Calculations on a lone copper adatom at an A step on Cu(111) whose edge has aluminum in every second site with transition-state theory on PBEsol with r2SCAN+rVV10's prefactor (remark: the same calculation in r2SCAN+rVV10 missed its lab check on barriers; the added element's arrangement is assumed) yield a ledge-diffusion hop rate per path along the step bottom at 25 °C of 1.1e+06 s⁻¹, a ledge-diffusion hop rate per path along the step bottom at 100 °C of 2.3e+07 s⁻¹, a ledge-diffusion hop rate per path along the step bottom at 250 °C of 7.4e+08 s⁻¹ and a ledge-diffusion hop rate per path along the step bottom at 400 °C of 5e+09 s⁻¹.